| Formula | Functional | Remark | 0 K thermochemical limit for the reaction [eV] |
|---|---|---|---|
| dissociative electron capture by AlCl(NiPr₂) in the gas phase giving AlCl + NiPr₂⁻ | r2SCAN-D4//ωB97X-D3(BJ) | not checked against measurements | 1.29 |
| the gas-phase dissociative electron attachment e⁻ + RhCp2 → RhCp + Cp⁻ | B2GP-PLYP-D3(BJ)//ωB97X-D3(BJ) | not checked against measurements | 2.30 |